Simulation summary

formula & space group & functional & Fermi energy range ΔE_F between the two doping limits [eV] \\
\hline
chalcopyrite ZnSiAs2 & I-42d & derived from HSE06, and from the study of doping limits (r²SCAN, against HSE06's band edges) & 1.69 \\
monoclinic Cd1 Cu1 Ga1 S3 & Cm & derived from HSE06, and from the study of doping limits (r²SCAN, against HSE06's band edges) & 1.35 \\
monoclinic As3 P1 Si2 Zn2 & C2 & derived from HSE06, and from the study of doping limits (r²SCAN, against HSE06's band edges) & 1.75 \\
Ag2SiO3 & P212121 & derived from HSE06, and from the study of doping limits (r²SCAN, against HSE06's band edges) & 2.12 \\